According to a dielectric-dependent hybrid+SOC, K0.5Ag0.5TaO3/SrSnO3 on CaSnO3(001) (remark: this method failed a lab check: barrier for electrons) has a CBM of SrSnO<sub>3</sub> relative to K<sub>0.5</sub>Ag<sub>0.5</sub>TaO<sub>3</sub> of 0.152 eV.
According to r2SCAN+rVV10, LaS(100) deposited on WS<sub>2</sub>(0001) has a closest atomic contact across the interface of 3.09 Å and an interfacial dipole shift of -2.36 eV.